{"formula": "Ge", "case": "S–Al complex (S_Ge–Al_Ge), at the measured lattice, charge 0, spin 1/2, about C3v symmetry, nucleus: Ge with 3 Ge at 2.45 to 2.46 Å and 1 S at 2.51 Å, with the most spin, mean of 3 alike", "xc": "PBEsol on HSE06 geometries", "remark": "the cell is far too small for this state; sensitive to the k-mesh; the isotropic part lacks core polarization", "a_iso(⁷³Ge) [MHz]": -35.3, "⁷³Ge anisotropic hf coupling A_aniso (A∥ = A_iso + 2A_aniso) [MHz]": -3.84}